DFT results

[HSE] monoclinic ordered Sc₂Se₀.₅S₂.₅(201) surface (C2/m), outermost layer half a plane of Se, subsurface S, from the bulk band edges: conduction band minimum below the vacuum level = 5.7 eV